crystal; symmetry; method; result; expt.
TiRb2Br2Cl4; I4/mmm, no. 139; r²SCAN; "density 3.244 g/cm^3; mean nearest-neighbour distance 2.667 angstrom; lattice parameter along the a axis 7.216 angstrom; cell length c 10.23 angstrom; average Br nearest-neighbor distance 2.531 angstrom; average Cl nearest-neighbor distance 2.345 angstrom"; -
chalcopyrite CdGeAs2; -; r²SCAN; "density 5.504 g/cm^3; mean nearest-neighbour distance 2.496 angstrom; lattice parameter along the a axis 5.981 angstrom; cell length c 11.30 angstrom; mean interatomic distance between germanium and its 4 nearest neighbouring atoms 2.446 angstrom"; density 5.6 g/cm³ (chalcopyrite, 298 K, crystalline), a = 5.943, c = 11.217 Å (tetragonal)
RuTaNbC; P-6m2, no. 187; r²SCAN; "density 11.66 g/cm^3; mean nearest-neighbour distance 2.322 angstrom; lattice parameter along the a axis 3.064 angstrom; cell length c 13.56 angstrom; mean distance between the tantalum site and the 3 closest atoms 2.172 angstrom"; -
ordered Ti0.5Zr0.5Zn; P4/mmm, no. 123; r²SCAN; "density 6.694 g/cm^3; mean nearest-neighbour distance 2.747 angstrom; lattice parameter along the a axis 3.214 angstrom; cell length c 6.482 angstrom; mean distance between the titanium site and the 8 closest atoms 2.701 angstrom"; -
Rh3Ru; P63/mmc, no. 194; r²SCAN; "density 12.44 g/cm^3; mean nearest-neighbour distance 2.663 angstrom; lattice parameter along the a axis 5.406 angstrom; cell length c 4.322 angstrom; mean distance between the ruthenium site and the 12 closest atoms 2.683 angstrom"; -
Zn3BeS4; P-4m2, no. 115; r²SCAN; "density 3.799 g/cm^3; mean nearest-neighbour distance 2.261 angstrom; lattice parameter along the a axis 3.706 angstrom; cell length c 10.61 angstrom; mean distance between the sulfur site and the 4 closest atoms 2.281 angstrom"; -
AlCoCaSi2; I-4m2, no. 119; r²SCAN; "density 3.745 g/cm^3; mean nearest-neighbour distance 2.536 angstrom; lattice parameter along the a axis 3.928 angstrom; cell length c 10.47 angstrom; mean distance between the cobalt site and the 4 closest atoms 2.411 angstrom"; -
TaZr2Se4Te2; C2/m, no. 12; rVV10; "density 6.376 g/cm^3; mean nearest-neighbour distance 2.713 angstrom; lattice parameter along the a axis 14.42 angstrom; cell parameter along the b axis 3.776 angstrom; cell length c 9.447 angstrom; ∠(a, c) of the conventional cell 108.9 degrees"; -
Mg2Zn2Se3Te; R3m; r²SCAN; "density 4.347 g/cm^3; mean nearest-neighbour distance 2.534 angstrom; lattice parameter along the a axis 4.190 angstrom; cell length c 40.99 angstrom; mean distance between the magnesium site and the 4 closest atoms 2.569 angstrom"; -
ordered TiMoSe2.5Te1.5; P3m1, no. 156; r2SCAN+rVV10; "density 6.306 g/cm^3; mean nearest-neighbour distance 2.595 angstrom; lattice parameter along the a axis 3.478 angstrom; cell length c 26.78 angstrom; mean distance between the titanium site and the 6 closest atoms 2.644 angstrom"; -
YLiTe2; P4/mmm, no. 123; r²SCAN; "density 5.068 g/cm^3; mean nearest-neighbour distance 2.997 angstrom; lattice parameter along the a axis 4.380 angstrom; cell length c 5.995 angstrom; mean distance between the tellurium site and the 6 closest atoms 3.064 angstrom"; -
BaSbSi; P-6m2; r²SCAN; "density 4.956 g/cm^3; mean nearest-neighbour distance 3.060 angstrom; lattice parameter along the a axis 4.760 angstrom; cell length c 4.903 angstrom; mean distance between the antimony site and the 3 closest atoms 2.748 angstrom"; -
Sn4CGe3; P-4m2, no. 115; r²SCAN; "density 5.808 g/cm^3; mean nearest-neighbour distance 2.511 angstrom; lattice parameter along the a axis 4.138 angstrom; cell length c 11.77 angstrom; mean distance between the tin site and the 4 closest atoms 2.544 angstrom"; -
AuCu5Al2; I4/mmm; r²SCAN; "density 9.114 g/cm^3; mean nearest-neighbour distance 2.632 angstrom; lattice parameter along the a axis 5.288 angstrom; cell length c 7.412 angstrom; mean distance between the aluminum site and the 12 closest atoms 2.636 angstrom"; -
ordered Cd0.5Hg0.5Se0.5Te0.5; P-6m2, no. 187; r2SCAN+rVV10; "density 6.421 g/cm^3; mean nearest-neighbour distance 2.733 angstrom; lattice parameter along the a axis 4.475 angstrom; cell length c 15.50 angstrom; mean distance between the cadmium site and the 4 closest atoms 2.803 angstrom"; -
ordered Rb0.5K1.5In2PbSn; I4mm, no. 107; r²SCAN; "density 5.215 g/cm^3; mean nearest-neighbour distance 3.250 angstrom; lattice parameter along the a axis 6.940 angstrom; cell length c 17.37 angstrom; mean interatomic distance between rubidium and its 9 nearest neighbouring atoms 3.773 angstrom; mean interatomic distance between potassium and its 9 nearest neighbouring atoms 3.741 angstrom"; -